Computed values

* amorphous In-Zn-O with In:Zn = 1:1, O atom (bonded to 3 In and 1 Zn; 2.59 Å from the defect) at an O vacancy holding two H (charge 0; as two H on metals; the missing O was bonded to 4 In; nearest metals In at 2.1 Å, In at 2.2 Å, In at 2.2 Å, In at 2.3 Å and Zn at 3.5 Å): r²SCAN (remark: such values missed their lab check; a learned potential made the glass; the sign means little, as η is near 1) oxygen-17 quadrupolar coupling C_Q -2.99 MHz, η (EFG) 0.92
* underdense amorphous InGaZnO4 of density 5.53 g/cm³, O atom (bonded to 1 In, 1 Ga and 1 Zn at 1.83 to 2.13 Å), defect-free, melt-quenched sample 2: HSE06 on r2SCAN geometries (remark: such values missed their lab check; a learned potential made the glass) oxygen-17 quadrupolar coupling C_Q 5.01 MHz
* amorphous mixed oxide of indium, gallium and zinc in the atomic proportions 10:1:1, O atom (bonded to 3 In and 1 Zn; 3.32 Å from the defect) at interstitial H (charge -1; as a hydroxyl; nearest metals Ga at 2.4 Å, In at 2.8 Å, In at 3.0 Å, In at 3.1 Å and In at 3.1 Å): LAK on r2SCAN geometries (remark: such values missed their lab check; a learned potential made the glass; metals trap two of the electrons, and in HSE06 such forms are almost never as stable as charge +1; includes a lasting rearrangement of the glass) oxygen-17 quadrupolar coupling C_Q 2.21 MHz
* amorphous In-Ga oxide (In:Ga = 2:1), O atom (bonded to 3 In and 1 Ga; 2.59 Å from the defect) at interstitial H (charge -1; as a hydroxyl; nearest metals Ga at 2.4 Å, In at 2.4 Å, Ga at 2.4 Å, In at 2.7 Å and Ga at 2.7 Å): LAK on r2SCAN geometries (remark: such values missed their lab check; a learned potential made the glass; the structure isn't a minimum in HSE06; metals trap two of the electrons, and in HSE06 such forms are almost never as stable as charge +1; the sign means little, as η is near 1) oxygen-17 quadrupolar coupling C_Q -3.11 MHz
* amorphous mixed oxide of indium, gallium and zinc in the atomic proportions 2:1:1, O atom (bonded to 3 In; 3.27 Å from the defect) at interstitial H (charge -1; as H on metal; nearest metals In at 1.8 Å, Ga at 2.4 Å, In at 2.6 Å, In at 3.2 Å and Zn at 3.4 Å): r²SCAN (remark: such values missed their lab check; a learned potential made the glass; usually not the lowest form at this charge; includes a lasting rearrangement of the glass) oxygen-17 quadrupolar coupling C_Q -4.34 MHz, η (EFG) 0.64
* amorphous In-Ga-Zn oxide (In:Ga:Zn = 1:3:2), O atom (bonded to 1 In and 2 Zn at 1.88 to 2.12 Å), defect-free, quenched sample 2: HSE06 on r2SCAN geometries (remark: such values missed their lab check; a learned potential made the glass) oxygen-17 quadrupolar coupling C_Q 6.17 MHz
* amorphous In-Zn-O with In:Zn = 1:3, O atom (bonded to 1 In and 3 Zn at 1.92 to 2.11 Å), defect-free, melt-quenched sample 3: r2SCAN with semicore states (remark: such values missed their lab check; a learned potential made the glass) oxygen-17 quadrupolar coupling C_Q 2.32 MHz
* amorphous Ga-Zn oxide (Ga:Zn = 2:1), O atom (bonded to 2 Ga and 1 Zn; to 2 Ga and 2 Zn without the defect; 2.92 Å from the defect) at an O vacancy holding one H (charge +1; as H on metal; the missing O was bonded to 2 Ga and 1 Zn; nearest metals Ga at 1.8 Å, Zn at 2.2 Å, Ga at 2.8 Å, Ga at 3.1 Å and Ga at 3.3 Å): r²SCAN (remark: such values missed their lab check; a learned potential made the glass) oxygen-17 quadrupolar coupling C_Q 5.20 MHz, η (EFG) 0.55
* amorphous In2O3, O atom (bonded to 3 In; 2.76 Å from the defect) at interstitial H (charge +1; as a hydroxyl; nearest metals In at 2.6 Å, In at 2.7 Å, In at 2.8 Å, In at 2.9 Å and In at 3.1 Å): HSE06 on r2SCAN geometries (remark: such values missed their lab check; a learned potential made the glass) oxygen-17 quadrupolar coupling C_Q 3.15 MHz
* amorphous mixed oxide of indium, gallium and zinc in the atomic proportions 1:1:2, O atom (bonded to 1 In, 1 Ga and 1 Zn at 1.81 to 2.05 Å), defect-free, melt-quenched sample 6: r²SCAN (remark: such values missed their lab check; a learned potential made the glass) oxygen-17 quadrupolar coupling C_Q 4.68 MHz, η (EFG) 0.51
* amorphous In-Ga-Zn oxide (In:Ga:Zn = 1:2:1), O atom (bonded to 1 In and 2 Zn; to 1 In, 1 Ga and 2 Zn without the defect; 2.49 Å from the defect) at an O vacancy holding two H (charge +2; as one H on metal and a hydroxyl; the missing O was bonded to 2 In, 1 Ga and 1 Zn; nearest metals Zn at 2.0 Å, Ga at 2.1 Å, In at 2.5 Å, In at 2.9 Å and Ga at 3.2 Å): r²SCAN (remark: such values missed their lab check; a learned potential made the glass) oxygen-17 quadrupolar coupling C_Q 4.96 MHz, η (EFG) 0.66
* amorphous mixed oxide of indium, gallium and zinc in the atomic proportions 3:1:1, O atom (bonded to 3 In at 2.06 to 2.15 Å) (the lower in coupling of 2 such), defect-free, melt-quenched sample 1: HSE06 on r2SCAN geometries (remark: such values missed their lab check; a learned potential made the glass) oxygen-17 quadrupolar coupling C_Q -3.18 MHz